DFT results

compound  case  theory  bond length from Y to the ligand's sulfuryl O [Å]  shortest bond length from Y to water [Å]  longest bond length from Y to water [Å]
aqueous [Y(HSO4)(H2O)8]²⁺  tricapped trigonal prismatic, singlet, ligand bound by 1 sulfuryl O, protonated at sulfuryl O; ligand, in any protonation state: sulfate  B3LYP-D4/C-PCM with no outer waters  2.454  2.401  2.527